* Sc3In5 (#65), Al_In (site 3 of 3), site fraction 1/20: LDA density of states within about 0.4 eV of the Fermi energy 0.653 states/eV per atom
* GdAl3C3 (#194), neutral C_Al (4-fold site), cell size N_atoms = 42: r2SCAN density of states within about 0.4 eV of the Fermi energy 0.066 states/eV per atom, spin polarisation near the Fermi level 38.99 %, net spin magnetic moment per cell 42.89 μB, maximum site-projected spin moment 7.039 μB
* NbWO4 (#109), neutral Va_W, cell size N_atoms = 36: PBEsol density of states within about 0.4 eV of the Fermi energy 0.316 states/eV per atom
* Cu2HgSnSe3Te (#8): r2SCAN density of states within about 0.4 eV of the Fermi energy 0.132 states/eV per atom